CH$_3$CHC(O)CCHCHC on the (111) surface of iridium | RPBE//rev-vdW-DF2 (remark: the same calculation in rev-vdW-DF2 missed its lab check) | formation energy relative to CH$_4$(g), H$_2$O(g) and H$_2$(g): 9.48 eV
interstitial chlorine in amorphous gallium zinc oxide (Ga:Zn = 2:1), at a site where it rests at charge -1 as a chloride ion, with Cl bonded to Zn at 2.22 Å, Fermi level at the conduction band minimum, against ½Cl2 | HSE06 (relaxed in HSE06) (remark: a learned potential made the glass; not checked against measurements; one site in one model) | charged-state formation energy (q = -1): -1.22 eV
CH$_2$CH$_2$CHCHCH$_2$CHCHCH ring adsorbed on Rh(111) | optB88-vdW//rev-vdW-DF2 (remark: the same calculation in rev-vdW-DF2 missed its lab check) | formation energy relative to CH$_4$(g) and H$_2$(g): 6.09 eV
CH2CHCH2 adsorbed on Si-terminated PtSi(011) (axes b < a < c) | optB88-vdW//rev-vdW-DF2 (remark: the same calculation in rev-vdW-DF2 missed its lab check) | formation energy relative to CH$_4$(g) and H$_2$(g): 1.76 eV
Ru(CH$_3$C(CH$_2$)C(CH$_2$)CH$_2$)* on Ru(10$\bar{1}$5) | RPBE//rev-vdW-DF2 (remark: the same calculation in rev-vdW-DF2 missed its lab check) | reaction energy of formation from solid ruthenium, gaseous CH$_4$ and gaseous H$_2$: 5.53 eV
interstitial Cl in a-InGaZnO$_4$ at a reduced density of 5.24 g/cm³, site where the -1 charge state is a chloride anion, Cl coordinated to one Zn at 2.47 Å and two In at 2.64 and 2.71 Å, E$_F$ at the conduction band edge, with respect to 1/2 Cl$_2$ | DD-PBE0 (remark: a learned potential made the glass; not checked against measurements; one site in one model) | charged-state formation energy (q = -1): -2.00 eV
interstitial C near the SiO$_2$/4H-SiC interfaces on both polar faces, 6.1 Å into the 4H-SiC from interface 2, the C face, (000-1), of 4H-SiC against SiO2, bonded to 1 C + 2 Si at charge +2, bonded to 4 Si at charge -2, Fermi level at the VBM of 4H-SiC, against graphite | HSE06 (remark: one site in one model; not checked against measurements) | ΔH$_f$ (q = +1): 4.88 eV | ΔH$_f$ (q = 0): 6.40 eV
OBO adsorbed on Mo(110) | rev-vdW-DF2 (remark: this method missed its lab check) | formation energy relative to H$_2$O(g), BH$_3$(g) and H$_2$(g): -3.83 eV